Computed values

At the mBEEF level, HfZr$_{2}$Pd$_{4}$As$_{4}$ [No. 6] (remark: doubtful: it includes the strain energy of another functional's geometry) shows a heat of formation of -0.97 eV atom⁻¹.

According to OFR2, Zn7S5SeTe [R3m] (remark: doubtful: it includes the strain energy of another functional's geometry) has a heat of formation of -0.52 eV atom⁻¹.